Calculated properties

compound & system & theory & remark & result \\
\hline
Ru(EtCp)2 adsorbed on hydroxylated monoclinic HfO2(001), with 7.6 bridging OH per nm² & coverage 0.95 per nm², intact & rev-vdW-DF2//r²SCAN+rVV10 & not checked against measurements & ΔE$_{ads}$ (negative means binding) -0.88 eV \\
SiMe4 adsorbed on fluorinated rutile TiO2(110), with 5.2 terminal F and 5.2 bridging F per nm² & coverage 0.87 per nm², intact & HSE06-D3//r²SCAN+rVV10 & not checked against measurements; depends on the slab's thickness; the surface is metastable, as it has a lower form & ΔE$_{ads}$ (negative means binding) -0.46 eV \\
H$_2$ adsorbate on Mo(321) precovered with acetylacetonate (acac) at an areal density of 2.4 nm⁻² & 1.67 nm² cell, acac: acetylacetonate & rev-vdW-DF2 & this method missed its lab check on clean surfaces; it may split as it lands & binding energy to the surface (negative if bound) -0.38 eV \\
Ru(EtCp)(dmpd) adsorbed on Ru(10-15) precovered with 5.9 NH per nm² & 1.69 nm² cell, dmpd: 2,4-dimethylpentadienyl & RPBE//rev-vdW-DF2 & the same calculation in rev-vdW-DF2 missed its lab check on clean surfaces; the layer rearranges into a higher form than its reference, and a lower one may exist; the search may have missed a lower arrangement of the layer & binding energy to the surface (negative if bound) 0.65 eV; ΔΔE_ads vs. clean surface (positive = weaker binding) 2.19 eV \\
SiMe2(NMe2)2 adsorbed on bare wurtzite ZnO(10-10) & adsorbed without dissociation, 0.75/nm² & RPBE-D3//r²SCAN+rVV10 & not checked against measurements & ΔE$_{ads}$ (negative means binding) -2.10 eV \\
atomic N adsorbed on TiN(111), with a full layer of F in the places of the next N & coverage of 1.08 nm⁻² & RPBE & not checked against measurements; an idealized termination; a bond of the surface opens & ΔE$_{ads}$ (negative means binding) -5.53 eV; energy of adsorption from half an isolated N$_2$ molecule -0.47 eV \\
CoCl2 adsorbed on Si-terminated CoSi2(111) precovered with 5.4 CH3 per nm² & 1.12 nm² cell & rev-vdW-DF2 & this method missed its lab check on clean surfaces; the surface itself rearranges; the layer rearranges into a lower form than its reference & binding energy to the surface (negative if bound) -3.99 eV; ΔΔE_ads vs. clean surface (positive = weaker binding) -0.43 eV \\
ethanol adsorbed on clean Au(111) & adsorbed without dissociation, 0.86/nm² & rev-vdW-DF2 & the same calculation in r2SCAN+rVV10 missed its lab check; the real surface's reconstruction is left out & ΔE$_{ads}$ (negative means binding) -0.44 eV \\
WCl$_5$ on fluorinated bixbyite In$_2$O$_3$(111) (3.4 bridging F/nm²) & adsorbed without dissociation, 0.56/nm² & RPBE-D3//r²SCAN+rVV10 & not checked against measurements; partly dissociated, with a bond stretched by over 18%; the gap nearly closes, so it's sensitive to the cell and method; a bond of the surface opens & ΔE$_{ads}$ (negative means binding) -2.59 eV \\
IrF6 adsorbed on Ir(111) precovered with 5.8 CO per nm² & 1.03 nm² cell & r²SCAN+rVV10//rev-vdW-DF2 & the same calculation in rev-vdW-DF2 missed its lab check on clean surfaces & binding energy to the surface (negative if bound) -3.00 eV \\
AlH(CH3)2 adsorbed on Al-terminated Al3Ta(110) precovered with 8.6 CH3O per nm² & 1.4 nm² cell & rev-vdW-DF2 & this method missed its lab check on clean surfaces; the surface itself rearranges; the layer rearranges into a higher form than its reference, and a lower one may exist; an adsorbed state may be short-lived; the layer has a lower arrangement that the search missed & binding energy to the surface (negative if bound) -0.56 eV \\
CO2 adsorbed on bare GaN(10-10) & coverage 1.01 per nm², intact & r²SCAN+rVV10 & not checked against measurements & ΔE$_{ads}$ (negative means binding) -1.82 eV \\
adsorbed cyclo-C(CH$_3$)CH$_2$CH$_2$CH$_2$CH on the Si-terminated (210) surface of HfSi (indexed with b < c < a) & - & r²SCAN+rVV10//rev-vdW-DF2 & the same calculation in rev-vdW-DF2 missed its lab check & binding energy to the surface (negative if bound) -1.00 eV; formation energy relative to CH$_4$(g) and H$_2$(g) 4.94 eV \\
SiH4 adsorbed on Si-terminated PtSi(011) (axes b < a < c) precovered with 3.8 CH3 per nm² & 1.58 nm² cell & optB88-vdW//rev-vdW-DF2 & the same calculation in rev-vdW-DF2 missed its lab check on clean surfaces & binding energy to the surface (negative if bound) -0.34 eV; ΔΔE_ads vs. clean surface (positive = weaker binding) -0.06 eV \\
Al(N(CH3)2)3 adsorbed on Al/Ni-terminated NiAl(110) precovered with 2.4 dmap per nm² & 1.64 nm² cell, dmap: 1-dimethylamino-2-propoxide & optB88-vdW//rev-vdW-DF2 & the same calculation in rev-vdW-DF2 missed its lab check on clean surfaces; the surface itself rearranges; the layer rearranges into a higher form than its reference, and a lower one may exist; the layer has a lower arrangement that the search missed & binding energy to the surface (negative if bound) -1.25 eV; ΔΔE_ads vs. clean surface (positive = weaker binding) 1.44 eV \\
SiMe2(NMe2)2 adsorbed on bare In0.5Ga0.5As(110) & coverage 0.69 per nm², intact & r²SCAN+rVV10 & this method missed its lab check; the alloy is an ordered stand-in & ΔE$_{ads}$ (negative means binding) -1.21 eV \\
adsorbed acacH (enol) on the bare IrO$_2$(110) surface & adsorbed without dissociation, 0.83/nm² & vdW-DF2 & the same calculation in r2SCAN+rVV10 missed its lab check; the thin slab distorts; at best metastable, as a reacted form is lower in r2SCAN+rVV10 & ΔE$_{ads}$ (negative means binding) -2.20 eV \\
N$_2$H$_4$ on the bare (111) surface of bixbyite Y$_2$O$_3$ & adsorbed without dissociation, 0.52/nm² & rev-vdW-DF2//r²SCAN+rVV10 & - & ΔE$_{ads}$ (negative means binding) -1.40 eV \\
W(NtBu)2(NMe2)2 adsorbed on amorphous Al2O3 with 7.2 F per nm² & adsorbed without dissociation, 0.45/nm² & r²SCAN+rVV10 & not checked against measurements; one small patch, and a learned potential made the glass; the surface is metastable, as it has a lower form & ΔE$_{ads}$ (negative means binding) -2.33 eV \\
I adatom on Rh(111) already carrying 3.0 CH$_2$CHCH$_2$ species/nm² & surface cell area 1.01 nm² & optB88-vdW//rev-vdW-DF2 & the same calculation in rev-vdW-DF2 missed its lab check on clean surfaces & binding energy to the surface (negative if bound) -3.23 eV; ΔΔE_ads vs. clean surface (positive = weaker binding) 0.09 eV \\
acetylacetone (enol) adsorbed on β-Si3N4(0001) with 6.0 Cl and 6.0 NH per nm² & coverage 0.67 per nm², intact & rev-vdW-DF2//r²SCAN+rVV10 & not checked against measurements & ΔE$_{ads}$ (negative means binding) -0.37 eV \\
SiH$_2$I$_2$ on the Si-terminated IrSi(011) surface (axes b < a < c) with a precoverage of 8.3 I per nm² & surface cell area 1.57 nm² & RPBE//rev-vdW-DF2 & the same calculation in rev-vdW-DF2 missed its lab check on clean surfaces & binding energy to the surface (negative if bound) 0.27 eV \\
CH$_3$N(CH$_3$)CH$_2$CHNCH$_3$ adsorbed on the Al-terminated Ni$_2$Al$_3$(10$\bar{1}$1) surface & - & optB88-vdW//rev-vdW-DF2 & the same calculation in rev-vdW-DF2 missed its lab check & binding energy to the surface (negative if bound) -3.16 eV; formation energy relative to CH$_4$(g), NH$_3$(g) and H$_2$(g) 2.77 eV \\
MoH2Cp2 adsorbed on Si-terminated tetragonal MoSi2(112) precovered with 6.1 Cl per nm² & surface cell area 1.65 nm² & rev-vdW-DF2 & this method missed its lab check on clean surfaces; the surface itself rearranges; includes a transfer of charge that depends on the cell, and is probably overstated; the search may have missed a lower arrangement of the layer; may include a further rebuilding of the surface & binding energy to the surface (negative if bound) -0.90 eV \\
CH$_3$I adsorbed on silicon-terminated ZrSi$_2$(021) (lattice axes c < a < b) & - & RPBE//rev-vdW-DF2 & the same calculation in rev-vdW-DF2 missed its lab check & binding energy to the surface (negative if bound) -0.11 eV; formation energy relative to CH$_4$(g), HI(g) and H$_2$(g) 0.62 eV \\
Ni(Me-amd)2 adsorbed on Ni/Si-terminated NiSi(111) precovered with 7.8 Ni per nm² & 1.54 nm² cell, Me-amd: N,N'-dimethylacetamidinate & RPBE//rev-vdW-DF2 & the same calculation in rev-vdW-DF2 missed its lab check on clean surfaces; the surface itself rearranges & binding energy to the surface (negative if bound) -2.35 eV; ΔΔE_ads vs. clean surface (positive = weaker binding) 0.01 eV \\
Cl(ads) on NbSi$_2$(10$\bar{1}$2) (Si termination, CH$_3$O precoverage 7.8 nm⁻²) & surface cell area 1.53 nm² & optB88-vdW//rev-vdW-DF2 & the same calculation in rev-vdW-DF2 missed its lab check on clean surfaces; the surface itself rearranges; the layer rearranges into a higher form than its reference, and a lower one may exist & binding energy to the surface (negative if bound) -2.97 eV; ΔΔE_ads vs. clean surface (positive = weaker binding) 0.70 eV \\
Al(dmap)I2 adsorbed on Al/Cu-terminated θ-CuAl2(101) & dmap: 1-dimethylamino-2-propoxide & rev-vdW-DF2 & this method missed its lab check; some starts fell apart, so it may be short-lived & binding energy to the surface (negative if bound) -1.50 eV; formation energy with respect to solid Al and gas-phase CH$_4$, H$_2$O, NH$_3$, HI and H$_2$ -0.71 eV \\
MoOCl$_4$ on Si-terminated Mo$_3$Si(110) with 5.9 preadsorbed CH$_3$ per nm² & surface cell area 1.35 nm² & rev-vdW-DF2 & this method missed its lab check on clean surfaces; the layer rearranges into a higher form than its reference, and a lower one may exist & binding energy to the surface (negative if bound) -2.34 eV; ΔΔE_ads vs. clean surface (positive = weaker binding) 1.14 eV \\
SiH$_2$Cl$_2$ on the 2×1 reconstructed Si(100) surface terminated by one Br per dimer atom & adsorbed without dissociation, 0.85/nm² & r²SCAN+rVV10 & not checked against measurements & ΔE$_{ads}$ (negative means binding) -0.27 eV \\
Ti(N(CH3)2)2Cl2 adsorbed on Al-terminated Al3Ti(110) precovered with 2.9 N(CH3)2 per nm² & 1.4 nm² cell & RPBE//rev-vdW-DF2 & the same calculation in rev-vdW-DF2 missed its lab check on clean surfaces; the layer rearranges into a higher form than its reference, and a lower one may exist & binding energy to the surface (negative if bound) 2.22 eV; ΔΔE_ads vs. clean surface (positive = weaker binding) 2.38 eV \\
Cl2 adsorbed on bare hexagonal La2O3(0001) & coverage 0.83 per nm², intact & rev-vdW-DF2//r²SCAN+rVV10 & not checked against measurements; partly dissociated, with a bond stretched by over 18% & ΔE$_{ads}$ (negative means binding) -1.04 eV \\